Simulation summary

compound	system	method	remark	adsorption energy (negative if bound) [eV]
Si₂H₆ adsorbed on hydroxylated α-quartz SiO₂(0001) with 9.7 geminal OH groups per nm²	coverage 0.70 per nm², intact	ωB97M-V//r2SCAN+rVV10	the same calculation in r2SCAN+rVV10 missed its lab check	-0.36